Computed values

When Cs2NbCl6 (#139) is calculated with r²SCAN+rVV10 shifted to the HSE06 gap, the refractive index at long wavelengths is 1.86, the electronic permittivity is 3.46, the refractive index at 589 nm is 1.86, the birefringence at long wavelengths is 0.053, the birefringence at 589 nm is 0.183 and the onset of direct absorption at 1 per μm is 1.64 eV. We ran r²SCAN+U on BaMgCo2F8 (#2) and found that its nearest neighbours (Co–F) is 1.94 Å, its nearest neighbours (Mg–F) is 1.98 Å and its nearest neighbours (Ba–F) is 2.57 Å. We ran r²SCAN+U on Fe5P6TeO24 (#1) and found that its net spin moment (with spin-orbit coupling) is 4.00 μB per formula unit. We ran r2SCAN on Sr3Ni3Ga4 (#160) and found that its mean Bader basin volume (Sr) is 20.4 Å³, its mean Bader basin volume (Ni) is 18.0 Å³ and its mean Bader basin volume (Ga) is 24.4 Å³. When C28H32CdN2O4P2S4 (#2) is calculated with r²SCAN+rVV10, the formation energy is -0.2 eV per atom. When La2CoAuC (#123) is calculated with r2SCAN, the plasma frequency is 3.09 eV, the rms Fermi velocity is 4.06 ×10⁵ m/s, the resistivity times mean free path is 23.4 ×10⁻¹⁶ Ω m², the lowest plasma frequency is 2.84 eV, the highest plasma frequency is 3.21 eV and the resistivity times mean free path along best axis is 22.1 ×10⁻¹⁶ Ω m². When Y4ZnGe3 (#25) is calculated with r2SCAN, the elastic constant (C44) is 51.5 GPa, the elastic constant (C55) is 42.3 GPa and the elastic constant (C66) is 84.1 GPa. When Ti2Mn2RhIrGe2 (P-4m2) is calculated with r2SCAN, the volume is 13 Å³ per atom. We ran HSE06 on Hf2TiRh4As4 (#6) and found that its calculated band gap is 0.0 eV. When C14H14N2O3 (#2) is calculated with r²SCAN+rVV10, the nearest neighbours (H–N) is 1.01 Å, the nearest neighbours (C–H) is 1.08 Å, the nearest neighbours (C–O) is 1.22 Å, the nearest neighbours (C–C) is 1.35 Å and the nearest neighbours (C–N) is 1.37 Å. We ran HSE06 on K6AmO6 (#148) and found that its calculated least direct gap is 2.21 eV. We ran r2SCAN on HfFe6Ga6 (#71) and found that its mean Bader charge (Hf) is 1.56 e, its mean Bader charge (Fe) is -0.07 e and its mean Bader charge (Ga) is -0.20 e. When La2MgZnSe5 (#36) is calculated with r2SCAN, the electron effective mass is 0.85 electron masses. We ran HSE06 on LiNO3·3H2O (#63) and found that its calculated least direct gap is 5.58 eV and its calculated band gap with spin-orbit coupling is 5.45 eV. We ran r2SCAN on nadorite (PbSbO2Cl) and found that its bulk over shear modulus is 2.13, its longitudinal sound speed is 3.63 km/s, its transverse sound speed is 1.95 km/s, its mean sound speed is 2.18 km/s, its Debye temperature is 243 K and its minimum lattice thermal conductivity is 0.59 W/(m K). When PdPt3B2 (#6) is calculated with r2SCAN (remark: metallic, and in good metals electrons carry most of the heat), the bulk over shear modulus is 3.90, the longitudinal sound speed is 4.43 km/s, the transverse sound speed is 1.94 km/s, the mean sound speed is 2.19 km/s, the Debye temperature is 277 K and the minimum lattice thermal conductivity is 0.84 W/(m K). We ran r2SCAN on Sc2MgAu3 (#123) and found that its resistivity times mean free path along worst axis is 11.6 ×10⁻¹⁶ Ω m². When Cs2PdAs2 (Cmcm) is calculated with r²SCAN+rVV10, the electron effective mass is 0.83 electron masses. We ran r²SCAN shifted to the HSE06 gap on Sr3MoO6 (C2/m) and found that its onset of direct absorption at 1 per μm is 3.99 eV, its calculated onset above band gap is 0.40 eV, its onset of direct absorption at 10 per μm is 4.18 eV, its direct absorption at 589 nm is 0.00 per μm and its efficiency of an ideal solar cell 0.5 μm thick by direct absorption is 0.0 %. We ran r2SCAN on Sr2Nb2O5N (P4/mmm) and found that its absorption of a small sphere in water (400 to 700 nm) is 2.3 μm²/μm³ and its absorption of a small sphere in water (700 to 1350 nm) is 33 μm²/μm³. We ran r²SCAN+rVV10 shifted to the HSE06 gap on C11H14O8 (#4) and found that its onset of direct absorption at 1 per μm is 5.93 eV, its calculated onset above band gap is 0.09 eV, its onset of direct absorption at 10 per μm is 6.78 eV, its direct absorption at 589 nm is 0.00 per μm and its efficiency of an ideal solar cell 0.5 μm thick by direct absorption is 0.0 %. We ran r2SCAN on La3Zn3In2 (#63) and found that its volume is 26 Å³ per atom. We ran r²SCAN+U on KPuSnCl6 (P42nm) and found that its sizes of spin moments (with spin-orbit coupling, Pu) is 4.56 μB and its net spin moment (with spin-orbit coupling) is 4.85 μB per formula unit. When TaWCr4 (#216) is calculated with r2SCAN, the cohesive energy with spin-orbit coupling is 4.68 eV/atom. We ran r²SCAN+rVV10 on Cr2Se2BrCl (#25) and found that its calculated band gap is 0.6 eV. We ran r2SCAN on Sc3PtN (Pm-3m) and found that its states at the Fermi level per eV per atom of its element (Sc 3d) is 0.64, its states at the Fermi level per eV per atom of its element (Pt 5d) is 0.23 and its states at the Fermi level per eV per atom of its element (N 2p) is 0.025. We ran r2SCAN on RbPdRu2O8 (#12) and found that its field gradient Vzz (Rb) is -7.19 ×10²¹ V/m², its field gradient's asymmetry (Rb) is 0.26, its quadrupole coupling size (Rb) is 23.2 MHz, its highest NQR line (Rb) is 11.7 MHz, its field gradient Vzz (Ru) is 5.47 ×10²¹ V/m² and its field gradient's asymmetry (Ru) is 0.51. When BaAg9Zn3 (#12) is calculated with r2SCAN, the formation energy is -0.1 eV per atom. We ran r2SCAN on ScZr6N8 (#225) and found that its field gradient Vzz (Sc) is 0.00 ×10²¹ V/m², its field gradient Vzz (Zr) is -2.47 ×10²¹ V/m², its field gradient's asymmetry (Zr) is 0.57, its quadrupole coupling size (Zr) is 10.5 MHz and its highest NQR line (Zr) is 2.99 MHz. We ran r2SCAN on MgPtCuZn (I-4m2) and found that its interband ε2 (3 eV) is 11 and its interband ε2 (5 eV) is 6.1. When C18H19N (#5) is calculated with r²SCAN+rVV10, the hole mass (at 9° from a) is 14 m_e, the hole mass (at 9° from the normal to the ab plane) is 22 m_e and the hole mass (along b) is 22 m_e. When KOsH2Cl8 (P-1) is calculated with r²SCAN+rVV10, the field gradient Vzz (K) is -0.62 ×10²¹ V/m², the field gradient's asymmetry (K) is 0.83, the quadrupole coupling size (K) is 0.901 MHz, the highest NQR line (K) is 0.500 MHz, the field gradient Vzz (H) is 2.06 ×10²¹ V/m² and the field gradient's asymmetry (H) is 0.02.